Calculated properties

TiRh2Al3 (P4/mmm), +1.5% biaxial strain in the (001) plane, other dimensions held by MS-PBEl -> near-Fermi-level density of states (DOS, window half-width ≈ 0.2 eV) 0.406 states/eV per atom, total energy per atom referenced to zero strain 6.810 meV per atom, average in-plane stress (tensile positive) 5.334 GPa
Mg2ScPd2 (C2/m) by HSE12 -> near-Fermi-level density of states (DOS, window half-width ≈ 0.2 eV) 0.285 states/eV per atom